DFT results

r²SCAN gives In5Mg12Ba2 (R-3m) a mean Ba Bader volume of 31.3 Å^3, a mean Mg Bader volume of 16.3 Å^3 and a mean In Bader volume of 47.5 Å^3.
r²SCAN gives Sc8MgNi2 (C2/m) a mean Sc Bader volume of 18.8 Å^3, a mean Mg Bader volume of 30.8 Å^3 and a mean Ni Bader volume of 30.1 Å^3.
r2SCAN+U gives Ti2OF5 (P3_221) a mean Ti Bader volume of 7.4 Å^3, a mean O Bader volume of 16.8 Å^3 and a mean F Bader volume of 15.1 Å^3.
r2SCAN+rVV10 gives C11H12F2N4O3 (P21) a mean C Bader volume of 7.5 Å^3, a mean H Bader volume of 5.0 Å^3, a mean O Bader volume of 15.0 Å^3, a mean N Bader volume of 15.4 Å^3 and a mean F Bader volume of 15.8 Å^3.
r²SCAN predicts that In3Mg3Y2 (Pmmm) has a mean Y Bader volume of 18.8 Å^3, a mean Mg Bader volume of 13.4 Å^3 and a mean In Bader volume of 38.4 Å^3.
r²SCAN gives costibite CoSbS (Pmn21) a mean Co Bader volume of 11.4 Å^3, a mean Sb Bader volume of 20.6 Å^3 and a mean S Bader volume of 19.1 Å^3.
r²SCAN gives TcTi (Pm-3m) a mean Ti Bader volume of 9.5 Å^3 and a mean Tc Bader volume of 20.0 Å^3.
r²SCAN gives Pb2CdTeO6 (C2/c) a mean Pb Bader volume of 20.6 Å^3, a mean Cd Bader volume of 14.0 Å^3, a mean Te Bader volume of 8.5 Å^3 and a mean O Bader volume of 12.9 Å^3.
r2SCAN+rVV10 predicts that Ni-MOF-74 (C8H2Ni2O6) has a mean Ni Bader volume of 10.8 Å^3, a mean H Bader volume of 5.8 Å^3, a mean C Bader volume of 9.0 Å^3 and a mean O Bader volume of 14.1 Å^3.
r²SCAN predicts that ZrMn2S4 (P4_122) has a mean Mn Bader volume of 12.7 Å^3, a mean Zr Bader volume of 12.5 Å^3 and a mean S Bader volume of 27.1 Å^3.
r2SCAN+rVV10 gives InBi2K3S6 (C2/m) a mean K Bader volume of 20.8 Å^3, a mean Bi Bader volume of 22.1 Å^3, a mean In Bader volume of 15.6 Å^3 and a mean S Bader volume of 31.2 Å^3.
r²SCAN gives Eu2BN2I (P2_1/m) a mean Eu Bader volume of 21.2 Å^3, a mean B Bader volume of 3.9 Å^3, a mean N Bader volume of 21.5 Å^3 and a mean I Bader volume of 47.9 Å^3.
r²SCAN gives Mn4Cu3S8 (Cm) a mean Cu Bader volume of 13.1 Å^3, a mean Mn Bader volume of 10.5 Å^3 and a mean S Bader volume of 23.1 Å^3.
r²SCAN predicts that AgMgY (P-62m) has a mean Y Bader volume of 18.6 Å^3, a mean Mg Bader volume of 9.7 Å^3 and a mean Ag Bader volume of 42.1 Å^3.
r²SCAN gives La2CdIrO6 (P21/c) a mean La Bader volume of 17.9 Å^3, a mean Cd Bader volume of 13.4 Å^3, a mean Ir Bader volume of 12.2 Å^3 and a mean O Bader volume of 12.5 Å^3.
r²SCAN predicts that SnGa4Mg (P-1) has a mean Mg Bader volume of 7.2 Å^3, a mean Ga Bader volume of 22.7 Å^3 and a mean Sn Bader volume of 28.6 Å^3.
r²SCAN gives Ga4Ag2Y3 (C2/m) a mean Y Bader volume of 16.3 Å^3, a mean Ag Bader volume of 24.9 Å^3 and a mean Ga Bader volume of 22.2 Å^3.
r²SCAN predicts that ScZnF5 (C2/c) has a mean Zn Bader volume of 9.3 Å^3, a mean Sc Bader volume of 8.2 Å^3 and a mean F Bader volume of 15.3 Å^3.
r2SCAN+rVV10 predicts that C8H18Cl4N2O4Pt (P2_1/c) has a mean N Bader volume of 9.8 Å^3, a mean H Bader volume of 4.3 Å^3, a mean Pt Bader volume of 20.9 Å^3, a mean C Bader volume of 7.0 Å^3, a mean O Bader volume of 16.5 Å^3 and a mean Cl Bader volume of 28.3 Å^3.
r²SCAN predicts that La2AgAu (Pmc21) has a mean La Bader volume of 25.4 Å^3, a mean Ag Bader volume of 29.3 Å^3 and a mean Au Bader volume of 32.3 Å^3.
r²SCAN predicts that BaP4O11 (P2_1/c) has a mean Ba Bader volume of 26.6 Å^3, a mean P Bader volume of 3.0 Å^3 and a mean O Bader volume of 17.8 Å^3.
r²SCAN gives Zr2Sr3O7 (I4/mmm) a mean Sr Bader volume of 17.6 Å^3, a mean Zr Bader volume of 9.6 Å^3 and a mean O Bader volume of 15.4 Å^3.
r²SCAN predicts that ZrInTe (P4/nmm) has a mean In Bader volume of 24.6 Å^3, a mean Zr Bader volume of 16.4 Å^3 and a mean Te Bader volume of 31.9 Å^3.
r²SCAN predicts that PtPdTi2 (Cmmm) has a mean Ti Bader volume of 10.2 Å^3, a mean Pd Bader volume of 19.2 Å^3 and a mean Pt Bader volume of 21.9 Å^3.